orthorhombic BrClZr (space group Pnma, no. 62); r2SCAN+D3; volume: 23.4 Å³ per atom
Zr3Si2 (space group P4/mbm); DFT (PBE); net magnetic moment: 0.00 μB per atom